- Ru(cymene)(chd) adsorbed on Ru(10-15), chd: 1,3-cyclohexadiene, cymene: p-cymene: rev-vdW-DF2 (remark: this method missed its lab check) adsorbate binding energy (negative = attractive) -5.67 eV, energy of formation from Ru(s), CH4(g) and H2(g) 10.21 eV
- organosilicate glass (SiCOH) with one methyl group to three Si (modelled as Si30C10O55H30), reaction Si-O + H2O → Si-OH + H-O of one molecule with one Si-O bond, at one 1.6 Å bond picked as typical, with the attacked Si bonded to 4 O, and the leaving O to 2 Si at an angle of 164° to the bond: r²SCAN+rVV10 (remark: the glass is a bond-switching model; a higher saddle may lie on the way) calculated Γ-point band gap of the cell at the transition state 5.89 eV
- ZnInGaO4 in R3m, Pt on In's site: r²SCAN with HSE06 band edges + a polaron self-interaction correction (remark: spin-orbit coupling matters here, and is left out; less sure for a partly filled d or f shell; the host's gap may be too narrow) (+/0) charge transition level above the VBM 2.65 eV, (+/0) charge transition level below the CBM 0.37 eV
- Pt(MeCp)Me3 adsorbed on hydroxylated bixbyite Y2O3(111), with 3.1 bridging OH per nm², associative (non-dissociative) adsorption at 0.52 nm⁻²: ωB97M-V//r²SCAN+rVV10 (remark: not checked against measurements) electronic adsorption energy ΔE_ads, exothermic negative -1.01 eV
- acid dissociation [Ge(H2PO4)(OH)3(H2O)] ⇌ [Ge(HPO4)(OH)3]⁻ + H2O + H⁺ in aqueous solution, ligand, in any protonation state: phosphate: r²SCAN-D4/SMD//B3LYP-D4 with 12 explicit outer waters (remark: the same calculation in ωB97M-V/SMD missed its lab check; the method's mean absolute error on like measurements is 2.6 log units) dissociation constant (pKa, 25 °C) 3.7
- dissociative electron ionisation of isolated Ni(PF3)3 (products: Ni(PF3)2, PF3⁺, 2 e⁻): ωB97M-V//ωB97X-D3(BJ) (remark: not checked against measurements) reaction threshold energy from thermochemistry at 0 K 12.86 eV
- gas-phase reaction LaCp2(iBu) → LaCp2 + iBu: PBE0-D3(BJ) r(La-C), leaving ligand, reactant geometry 2.485 Å, total Wiberg-Mayer bond index to the leaving ligand 0.78, compliance-based force constant of the bond that breaks 120 N/m, sum of Bader atomic charges over the leaving ligand in the reactant -0.58 e, De (frozen fragment geometries) 293 kJ mol⁻¹
- TaN(100) (cubic, clean, distorted), C atom (in C3H5O2; bonded to 2 H and 2 C) of reacted EtCOOH (split into C3H5O2 (on Ta) and H (on Ta)), coverage 0.65 × 10¹⁴ cm⁻²: r²SCAN ΔSCF on r²SCAN+rVV10 geometries (remark: its lab check passed, but had no case like this; the thin slab distorts; the surface is metastable, as it has a lower form; the slab is probably too thin, so it may be 0.4 eV off; other products may be lower; the hole is probably overscreened in this small cell) C 1s core-level binding energy relative to EF (calibrated against one experimental peak) 286.39 eV
- Si-N bond breaking by H2O (NH3-assisted, aqueous, Si3N4 cluster model Si(NH2)3-NHSiH3), associative attack at 1 molar etchant, with 3 more water molecules included explicitly: ωB97M-V/C-PCM//B3LYP-D4 (remark: this method missed its lab check) Gibbs energy change ΔG for forming the prereaction complex from the separated reactants at 25 °C 29.9 kJ mol⁻¹, ΔGIM relative to the sum of the isolated reactants (adduct intermediate, T = 25 °C) 76.0 kJ mol⁻¹, G_rel of transition state 2 (H transfer and Si–N bond rupture, 25 °C, zero at the isolated reactants) 88.0 kJ mol⁻¹, G(product complex) − G(separated reactants) at 25 °C -17.1 kJ mol⁻¹
- gas-phase reaction cyclo[C(CH3)(SiI3)CHCHCHCH] → cyclo[C(CH3)(SiI2)CHCHCHCH] + I: ωB97M-V//PBE0-D3(BJ) (remark: not checked against measurements) ΔH_rxn at 298 K 285.6 kJ mol⁻¹
- a-Al2O3 with an OH site density of 7.2 sites/nm², reaction O-H* + SiHCl3 → O-SiCl3* + H2, 1.11 nm² periodic slab model: r²SCAN+rVV10 (remark: not checked against measurements; one patch of a glass that a learned potential made; other bonds change too; the slab has a lower form) reaction energy from the separated reactants to the adsorbed products -1.37 eV, reaction energy to the fully separated products, referenced to the separated reactants -1.35 eV, desorption energy of the gaseous by-product 0.01 eV
- α-cristobalite SiO2(101) with 4.9 Si-H per nm², etch step (*O)3SiH + H2O(g) → (*O)3Si(OH) + H2(g) (H2O replacing H), 1.63 nm² cell: r²SCAN+rVV10 highest occupied level of the slab relative to the vacuum level before reaction -8.13 eV, lowest unoccupied orbital energy of the initial slab on the absolute vacuum scale -0.74 eV, change in the slab's outward dipole per simulation cell on going from the unreacted surface to the saddle point 0.14 e Å
- addition of neutral C3H4O4 to [Si(OH)4] yielding [Si(C3H3O4)(OH)3(H2O)] in aqueous medium, ligand, in any protonation state: malonate: ωB97M-V/SMD//B3LYP-D4 with 12 explicit outer waters (remark: not checked against measurements, and ωB97M-V/SMD's mean absolute error on binding constants is 1.8 log units) log Keq at 25 °C -6.3, ΔrG° at 25 °C 35.8 kJ mol⁻¹
- first transition state in the aqueous cleavage of the Ga-As bond of Ga(OH)2(H2O)-AsH2 (a cluster model of GaAs) by acid hydrolysis with H3O⁺, no further explicit waters, etchant at 1 mol/L, hydrolysis; at this point: H transfer: ωB97M-V/SMD//B3LYP-D4 WBI(Ga–As_leaving) 0.84, partial charge on the central Ga from IAO population analysis 1.16 e, IAO atomic charge on the departing As atom 0.09 e
- amorphous In-Ga-Zn oxide (In:Ga:Zn = 2:2:1), O atom (bonded to 3 In and 1 Zn at 1.96 to 2.18 Å), defect-free, quenched sample 8: r²SCAN with semicore states (remark: such values missed their lab check; a learned potential made the glass) C_Q (e²qQ/h) of ¹⁷O -1.16 MHz
- Hf0.5Zr0.5O2:(In,Ta) in the polar Pca2₁ phase, on 3.12% and 3.12% of cation sites respectively, cell and ions relaxed to zero stress, single Hf15Zr15InTaO64 SQS cell, single-domain state, 1 along the long axis, 3 along P measured from the fluorite phase: r2SCAN (remark: not checked against measurements) piezoelectric stress coefficient e33 -1.41 C m⁻², piezoelectric stress coefficient e31 -2.10 C m⁻², piezoelectric stress coefficient e32 -1.68 C m⁻², piezoelectric stress coefficient e15 -0.33 C m⁻², piezoelectric stress coefficient e24 0.66 C m⁻²